Computed values

At the r²SCAN+rVV10 level, Tl2PtSnS4 in I4/mcm shows a V/N of 24.6 A^3/atom.

At the r²SCAN+D4 level, GeCl4 in P2_1/c shows a theoretical band-gap energy of 4.66 eV.

At the r²SCAN level, NaEuAlNbO6 in Cm shows a V/N of 11.1 A^3/atom.

At the r²SCAN level, Hf6NiGe2 in I4/m shows a ρ_calc of 12.49 g/cc, a formation energy ΔE_cp relative to the most competing phases of 35 meV atom⁻¹, a cohesive energy of 6.18 eV/atom and a N(E_F) of 0.77 per eV per atom.